Simulation summary

1. V$_{2}$TiS$_{5}$Te (P3m1): r2SCAN+rVV10 electronic DOS in a window of about ±0.2 eV centered on the Fermi energy 0.329 states/eV per atom, spin polarisation in the vicinity of the Fermi level 5.79 %, maximum atom-resolved spin moment 1.099 Bohr magnetons
2. Ta4GaGeC2 (P-6m2): PBEsol electronic DOS in a window of about ±0.2 eV centered on the Fermi energy 0.371 states/eV per atom, G$_{VRH}$ 108.4 GPa, Young's modulus (Voigt–Reuss–Hill average) 278.5 GPa, elastic constant C$_{11}$ 321.2 GPa, elastic constant C$_{12}$ 142.0 GPa, elastic constant C$_{13}$ 176.6 GPa
3. AuPt2 (P-3m1), on the lattice of IrPt2: r2SCAN electronic DOS in a window of about ±0.2 eV centered on the Fermi energy 1.122 states/eV per atom, avg. Fermi velocity v$_{F}$ 4.312 10⁵ m/s
4. TiNb$_{2}$Sb (Ama2): N12-SX electronic DOS in a window of about ±0.2 eV centered on the Fermi energy 0.769 states/eV per atom
5. MoIrGeSi (Cmmm): r2SCAN electronic DOS in a window of about ±0.2 eV centered on the Fermi energy 0.517 states/eV per atom
6. AgYGaSn (Pmmm), on the lattice of MgYGaSn: vdW-DF3-opt2 electronic DOS in a window of about ±0.2 eV centered on the Fermi energy 0.421 states/eV per atom, avg. Fermi velocity v$_{F}$ 7.039 10⁵ m/s
7. Hf$_{4}$PtPd (P4/mmm), +2.4% uniaxial strain along [001], other dimensions held: r2SCAN electronic DOS in a window of about ±0.2 eV centered on the Fermi energy 0.581 states/eV per atom, σ (uniaxial, tension positive) 3.857 GPa
8. La$_{2}$Au$_{4}$ZnGaIn$_{2}$ (C222): PBEsol+D3(BJ) electronic DOS in a window of about ±0.2 eV centered on the Fermi energy 0.563 states/eV per atom
9. Cu$_{3}$PSe$_{4}$ (copper selenophosphate) (P$\bar{4}$3m), +1% biaxial strain in the (001) plane, other dimensions held: MGGAC electronic DOS in a window of about ±0.2 eV centered on the Fermi energy 0.294 states/eV per atom
10. InB$_{3}$N$_{2}$Sb$_{2}$ (P$\bar{4}$m2): MS0 electronic DOS in a window of about ±0.2 eV centered on the Fermi energy 0.098 states/eV per atom
11. Sn$_{5}$Si$_{2}$C (P3m1): optB86b-vdW electronic DOS in a window of about ±0.2 eV centered on the Fermi energy 0.264 states/eV per atom
12. Si5C3 (R3m): r2SCAN electronic DOS in a window of about ±0.2 eV centered on the Fermi energy 0.152 states/eV per atom
13. TiPdGe (P$\bar{6}$2m): PBEsol electronic DOS in a window of about ±0.2 eV centered on the Fermi energy 0.546 states/eV per atom
14. SrAg$_{2}$Ge$_{2}$ (I4/mmm), on the lattice of SrNi2Ge2: SG4 electronic DOS in a window of about ±0.2 eV centered on the Fermi energy 0.253 states/eV per atom
15. ordered ZrSe$_{1.5}$Te$_{0.5}$ (P3m1): BEEF-vdW electronic DOS in a window of about ±0.2 eV centered on the Fermi energy 0.220 states/eV per atom
16. TaAu3 (Pmmm): PBEsol+SOC electronic DOS in a window of about ±0.2 eV centered on the Fermi energy 0.566 states/eV per atom, avg. Fermi velocity v$_{F}$ 5.082 10⁵ m/s, relative energy E$_{rel}$ (reference: P4/mmm structure) 54.19 meV/atom
17. VAgZn$_{2}$ (P4/mmm), on the lattice of VAgAl2: WC electronic DOS in a window of about ±0.2 eV centered on the Fermi energy 0.626 states/eV per atom, avg. Fermi velocity v$_{F}$ 3.915 10⁵ m/s
18. ordered W$_{0.5}$Mo$_{0.5}$Ru (I4/mmm): HSE06 electronic DOS in a window of about ±0.2 eV centered on the Fermi energy 0.844 states/eV per atom, avg. Fermi velocity v$_{F}$ 6.540 10⁵ m/s
19. Mn3Ga2Al (Cmmm): r2SCAN+rVV10 electronic DOS in a window of about ±0.2 eV centered on the Fermi energy 0.443 states/eV per atom, spin polarisation in the vicinity of the Fermi level -33.82 %, maximum atom-resolved spin moment 2.971 Bohr magnetons
20. TiWPtAl3 (Amm2), -1% uniaxial strain along [010]: r2SCAN electronic DOS in a window of about ±0.2 eV centered on the Fermi energy 0.294 states/eV per atom, E$_{strained}$ − E$_{unstrained}$ 0.615 meV/atom, σ (uniaxial, tension positive) -1.439 GPa
21. PdWP$_{2}$ (P6$_{3}$/mmc): SOGGA electronic DOS in a window of about ±0.2 eV centered on the Fermi energy 0.235 states/eV per atom
22. CrB-type VB (Cmcm): WC electronic DOS in a window of about ±0.2 eV centered on the Fermi energy 0.306 states/eV per atom, avg. Fermi velocity v$_{F}$ 3.996 10⁵ m/s
23. MgTiPdIn (P4mm), on the lattice of MgTiCuIn: PBEsol electronic DOS in a window of about ±0.2 eV centered on the Fermi energy 0.893 states/eV per atom, avg. Fermi velocity v$_{F}$ 2.850 10⁵ m/s, Drude plasma energy ħω_p averaged over directions 4.130 eV, bare in-plane plasma frequency ω$_{p}$,ab 3.794 eV, ω$_{p}$ ∥ c 4.731 eV, orientation-averaged ρλ product 11.80 10⁻¹⁶ Ω m²
24. Mo$_{2}$Ru$_{3}$ (I4/mmm), on the lattice of V2Ru3: WC electronic DOS in a window of about ±0.2 eV centered on the Fermi energy 1.197 states/eV per atom
25. TaV$_{3}$Ga$_{2}$C$_{2}$ (P3m1): LDA electronic DOS in a window of about ±0.2 eV centered on the Fermi energy 0.536 states/eV per atom
26. Sm2ZnAl (P4/mmm), on the lattice of Sm2ZnIn: r2SCAN electronic DOS in a window of about ±0.2 eV centered on the Fermi energy 2.536 states/eV per atom, avg. Fermi velocity v$_{F}$ 1.100 10⁵ m/s, spin polarisation in the vicinity of the Fermi level 75.61 %, maximum atom-resolved spin moment 5.739 Bohr magnetons
27. eta-Ti3N2 (R-3m), at 4.5 GPa: PBEsol electronic DOS in a window of about ±0.2 eV centered on the Fermi energy 0.512 states/eV per atom
28. AgPtSb (F$\bar{4}$3m), on the lattice of CuPtSb: PBEsol electronic DOS in a window of about ±0.2 eV centered on the Fermi energy 0.414 states/eV per atom, avg. Fermi velocity v$_{F}$ 9.736 10⁵ m/s, Drude plasma energy ħω_p averaged over directions 7.438 eV, orientation-averaged ρλ product 8.639 10⁻¹⁶ Ω m²
29. TaWS$_{4}$ (P$\bar{6}$m2): HSE06+D3(BJ) electronic DOS in a window of about ±0.2 eV centered on the Fermi energy 0.301 states/eV per atom, G$_{VRH}$ 52.11 GPa, Young's modulus (Voigt–Reuss–Hill average) 127.2 GPa, Poisson's ratio from the Hill-averaged bulk and shear moduli 0.221
30. Ir7In (Fm-3m): SOGGA (remark: doubtful) electronic DOS in a window of about ±0.2 eV centered on the Fermi energy 0.769 states/eV per atom
31. Ba$_{2}$CuPtGe$_{6}$ (Amm2): r2SCAN electronic DOS in a window of about ±0.2 eV centered on the Fermi energy 0.316 states/eV per atom
32. 1T-tantalum diselenide, +1.6% uniaxial strain along [11-20]: r2SCAN+rVV10 electronic DOS in a window of about ±0.2 eV centered on the Fermi energy 0.543 states/eV per atom, avg. Fermi velocity v$_{F}$ 5.051 10⁵ m/s, E$_{strained}$ − E$_{unstrained}$ 2.229 meV/atom, σ (uniaxial, tension positive) 1.973 GPa